First-principles data

## Ta2Ti2Cu3CaO12 [Pn-3]
r2SCAN meta-GGA results
remark: the magnetic order is undecided
net magnetic moment: 0.05 μB per atom

## KHf4N5 [R-3m]
r2SCAN meta-GGA results
net magnetic moment: 0.00 μB per atom